First-principles data

transition-state theory on rev-vdW-DF2//r²SCAN+rVV10 gives MoOCl4 adsorbed on Cl-covered α-cristobalite SiO2(101) (Cl coverage 4.9 nm⁻²) (at a gas pressure of 10 Pa, in a 1.63 nm² simulation cell) (remark: not checked against measurements) a log10 of the equilibrium fractional coverage by the intact molecule, ignoring reactions (250 °C) of -9.8.

transition-state theory on r²SCAN+rVV10 predicts that tetrakis(dimethylamido)hafnium adsorbed on a full inhibitor layer of phenol (bound by phenol → C6H5O* + H*; 1.7 per nm²) on amorphous Si3N4 film surface with NH2 and NH site densities of 4.3 and 4.3 nm⁻², respectively (at a gas pressure of 10 Pa, in a 1.16 nm² simulation cell) (remark: not checked against measurements; one patch of a glass that a learned potential made; the slab has a lower form; with estimated vibrations) has a log10 of the equilibrium fractional coverage by the intact molecule, ignoring reactions (250 °C) of -5.2.

transition-state theory on r²SCAN+rVV10 predicts that tricarbonyl(trimethylenemethane)ruthenium adsorbed on a full inhibitor layer of aniline (bound by aniline + OH* → C6H6N* + H2O; 4.3 per nm²) on amorphous InGaZnO4 with 6.9 OH per nm² (1.16 nm² cell, gas at 10 Pa) (remark: not checked against measurements; one patch of a glass that a learned potential made; the slab has a lower form; with estimated vibrations) has a log10 of the equilibrium fractional coverage by the intact molecule, ignoring reactions (250 °C) of -8.8.

transition-state theory on HSE06-D3(BJ)//r²SCAN+rVV10 predicts that H2 adsorbed on amorphous MoO3 with 4.1 OH per nm² (a model of molybdenum's native oxide), carrying the product of O-H* + Mo(NtBu)2(NMe2)2 → O-Mo(NtBu)2(NMe2)* + HNMe2 (at a gas pressure of 10 Pa, in a 1.46 nm² simulation cell) (remark: not checked against measurements; one patch of a glass that a learned potential made) has a log10 of the equilibrium fractional coverage by the intact molecule, ignoring reactions (250 °C) of -7.6.

transition-state theory on optB88-vdW//r²SCAN+rVV10 gives MoOCl4 adsorbed on (2×1)-reconstructed Si(100) with each dimer capped by one OH and one H (OH groups all on the same side of the row) (at a gas pressure of 10 Pa, in a 1.18 nm² simulation cell) (remark: not checked against measurements; an electron probably moves on adsorption) a log10 of the equilibrium fractional coverage by the intact molecule, ignoring reactions (250 °C) of -1.2.

transition-state theory on rev-vdW-DF2//r²SCAN+rVV10 predicts that trimethylindium adsorbed on a full inhibitor layer of aniline (bound by aniline + OH* → C6H6N* + H2O; 4.5 per nm²), less one molecule per cell, on a-Al2O3 with a surface OH coverage of 7.2 per nm² (at a gas pressure of 10 Pa, in a 1.11 nm² simulation cell) (remark: not checked against measurements; one patch of a glass that a learned potential made; the slab has a lower form; with estimated vibrations) has a log10 of the equilibrium fractional coverage by the intact molecule, ignoring reactions (250 °C) of -7.3.

transition-state theory on r²SCAN+rVV10 predicts that ZrCl4 adsorbed on a full inhibitor layer of butanethiol (bound by BuSH + OH* → C4H9S* + H2O; 3.3 per nm²), less one molecule per cell, on a-HfO2 with a surface OH coverage of 6.7 per nm² (at a gas pressure of 10 Pa, in a 1.19 nm² simulation cell) (remark: not checked against measurements; one patch of a glass that a learned potential made; with estimated vibrations) has a log10 of the equilibrium fractional coverage by the intact molecule, ignoring reactions (250 °C) of 0.0.

transition-state theory on optB88-vdW//r²SCAN+rVV10 gives tricarbonyl(trimethylenemethane)ruthenium adsorbed on a full inhibitor layer of pyridine (bound by pyridine → pyridine*; 1.9 per nm²) on disordered RuO2 on Ru(0001) with an OH density of 3.8 nm⁻² (ruthenium native-oxide model) (at a gas pressure of 10 Pa, in a 1.57 nm² simulation cell) (remark: not checked against measurements; its electronic state is in doubt; one patch of a glass that a learned potential made; the reference layer relaxed to a lower form; with estimated vibrations) a log10 of the equilibrium fractional coverage by the intact molecule, ignoring reactions (250 °C) of -2.9.

transition-state theory on rev-vdW-DF2//r²SCAN+rVV10 predicts that bis(ethylbenzene)molybdenum adsorbed on bare cubic TaN(100), distorted (at a gas pressure of 10 Pa, in a 1.54 nm² simulation cell) (remark: not checked against measurements; a structure isn't fully relaxed; its electronic state is in doubt; the adsorbed molecule has a nearly broken bond; the ideal slab's distortion is peculiar to this cell) has a log10 of the equilibrium fractional coverage by the intact molecule, ignoring reactions (250 °C) of -3.7.

transition-state theory on rev-vdW-DF2//r²SCAN+rVV10 predicts that (2,4-dimethylpentadienyl)(ethylcyclopentadienyl)ruthenium adsorbed on a full inhibitor layer of acetic acid (bound by AcOH → C2H3O2* + ½ H2; 6.7 per nm²), less one molecule per cell, on pristine Cu(111) (at a gas pressure of 10 Pa, in a 1.48 nm² simulation cell) (remark: not checked against measurements; with estimated vibrations) has a log10 of the equilibrium fractional coverage by the intact molecule, ignoring reactions (250 °C) of -10.0.

transition-state theory on optB88-vdW//r²SCAN+rVV10 predicts that (1,3-cyclohexadiene)(p-cymene)ruthenium adsorbed on a full inhibitor layer of acetylacetone (enol) (bound by Hacac → C5H7O2* + ½ H2; 3.4 per nm²), less one molecule per cell, on TiN (100), bare (at a gas pressure of 10 Pa, in a 1.78 nm² simulation cell) (remark: not checked against measurements; its electronic state is in doubt; with estimated vibrations) has a log10 of the equilibrium fractional coverage by the intact molecule, ignoring reactions (250 °C) of -7.8.

transition-state theory on optB88-vdW//r²SCAN+rVV10 predicts that tetrakis(dimethylamido)hafnium adsorbed on a full inhibitor layer of 3-hexyne (bound by hexyne + H* → C6H11*; 2.7 per nm²) on W native oxide, modeled as a-WO3 with 4.1 OH/nm² (at a gas pressure of 10 Pa, in a 1.46 nm² simulation cell) (remark: not checked against measurements; a structure isn't fully relaxed; one patch of a glass that a learned potential made; with estimated vibrations) has a log10 of the equilibrium fractional coverage by the intact molecule, ignoring reactions (250 °C) of -6.9.

transition-state theory on r²SCAN+rVV10 gives MoO2Cl2 adsorbed on bare β-Mo2N(001) (1.44 nm² cell, gas at 10 Pa) (remark: not checked against measurements; r2SCAN+rVV10's magnetism here may be an artefact; the slab has a lower form) a log10 of the equilibrium fractional coverage by the intact molecule, ignoring reactions (250 °C) of 0.0.

transition-state theory on r²SCAN+rVV10 gives triethylaluminium adsorbed on a full inhibitor layer of butanethiol (bound by BuSH → C4H9S* + ½ H2; 5.7 per nm²) on pristine Ru(0001) (at a gas pressure of 10 Pa, in a 1.57 nm² simulation cell) (remark: not checked against measurements; with estimated vibrations) a log10 of the equilibrium fractional coverage by the intact molecule, ignoring reactions (250 °C) of -9.0.

transition-state theory on rev-vdW-DF2//r²SCAN+rVV10 gives W(CO)6 adsorbed on a full inhibitor layer of (dimethylamino)trimethylsilane (bound by SiMe3(NMe2) → SiC5H14N* + ½ H2; 2.0 per nm²) on bare W(110) (1.48 nm² cell, gas at 10 Pa) (remark: not checked against measurements; with estimated vibrations) a log10 of the equilibrium fractional coverage by the intact molecule, ignoring reactions (250 °C) of -9.9.

transition-state theory on rev-vdW-DF2//r²SCAN+rVV10 predicts that H2 adsorbed on a full inhibitor layer of pyridine (bound by pyridine → C5H4N* + ½ H2; 4.6 per nm²) on pristine Mo(110) (at a gas pressure of 10 Pa, in a 1.54 nm² simulation cell) (remark: r2SCAN+rVV10 missed its lab check on layers' densities and losses) has a log10 of the equilibrium fractional coverage by the intact molecule, ignoring reactions (250 °C) of -7.6.

transition-state theory on rev-vdW-DF2//r²SCAN+rVV10 gives bis(cyclopentadienyl)ruthenium adsorbed on OH-terminated 4H-SiC(0001) (one OH per surface Si atom) (at a gas pressure of 10 Pa, in a 0.98 nm² simulation cell) (remark: not checked against measurements; on the hexagonally stacked one of this polytype's two terraces) a log10 of the equilibrium fractional coverage by the intact molecule, ignoring reactions (250 °C) of -8.8.

transition-state theory on optB88-vdW//r²SCAN+rVV10 predicts that tetrakis(dimethylamido)hafnium adsorbed on a full inhibitor layer of (dimethylamino)trimethylsilane (bound by SiMe3(NMe2) → SiC5H14N* + ½ H2; 1.9 per nm²), less one molecule per cell, on pristine Ir(111) (at a gas pressure of 10 Pa, in a 1.59 nm² simulation cell) (remark: not checked against measurements; with estimated vibrations) has a log10 of the equilibrium fractional coverage by the intact molecule, ignoring reactions (250 °C) of 0.0.

transition-state theory on optB88-vdW//r²SCAN+rVV10 predicts that (1-ethyl-1,4-cyclohexadiene)(ethylbenzene)ruthenium adsorbed on a-Si2N2O surface with 1.7 NH2 nm⁻², 3.4 OH nm⁻² and 3.4 NH nm⁻² (at a gas pressure of 10 Pa, in a 1.18 nm² simulation cell) (remark: not checked against measurements; one patch of a glass that a learned potential made; the slab has a lower form) has a log10 of the equilibrium fractional coverage by the intact molecule, ignoring reactions (250 °C) of -3.9.

transition-state theory on ωB97M-V//r²SCAN+rVV10 gives bis(acetylacetonato)dicarbonylruthenium adsorbed on hydroxylated monoclinic ZrO2(-111), with 4.5 bridging OH per nm² (1.33 nm² cell, gas at 10 Pa) (remark: not checked against measurements; crowded by its periodic images; includes a rearrangement of the surface; the adsorbed molecule has a nearly broken bond) a log10 of the equilibrium fractional coverage by the intact molecule, ignoring reactions (250 °C) of 0.0.

transition-state theory on optB88-vdW//r²SCAN+rVV10 predicts that tricarbonyl(trimethylenemethane)ruthenium adsorbed on a full inhibitor layer of aniline (bound by aniline → C6H6N* + ½ H2; 3.4 per nm²), less one molecule per cell, on bare W-terminated WC(0001) (at a gas pressure of 10 Pa, in a 0.88 nm² simulation cell) (remark: not checked against measurements; the layer has a lower form; with estimated vibrations) has a log10 of the equilibrium fractional coverage by the intact molecule, ignoring reactions (250 °C) of 0.0.

transition-state theory on rev-vdW-DF2//r²SCAN+rVV10 predicts that tricarbonyl(2,3-dimethylbutadiene)ruthenium adsorbed on NiAl (110), bare (at a gas pressure of 10 Pa, in a 0.92 nm² simulation cell) (remark: not checked against measurements; the adsorbed molecule has a nearly broken bond) has a log10 of the equilibrium fractional coverage by the intact molecule, ignoring reactions (250 °C) of -4.6.